compound & case & theory & centre-to-ligand Mo–N distance [Å] & centre-to-ligand Mo–Cl distance [Å] & θ_Cl-Mo-Cl [deg] & narrowest Cl–Mo–N angle [deg] & widest Cl–Mo–N angle [deg] & θ_N-Mo-N [deg] \\
\hline
gaseous Mo(NtBu)2Cl2⁺ & doublet, cation of: bis(tert-butylimido)dichloromolybdenum & ωB97X-D3(BJ) & 1.725 & 2.229 & 119 & 109 & 110 & 98 \\